We ran MACE-MPA-0+D3(BJ) (machine-learned potential) on tetragonal barium titanate in P4mm (+1% biaxial strain parallel to (110)) and found that its energy relative to the unstrained cell is 2.188 meV/atom and its mean in-plane stress, positive in tension is 2.619 GPa.

When Ir$_5$CoAl$_6$ in Cmmm ([100] axis strained by +2%, remaining dimensions unchanged) is calculated with PET-OMat-S (machine-learned potential), the energy relative to the unstrained cell is 5.877 meV/atom and the uniaxial stress, positive in tension is 6.847 GPa.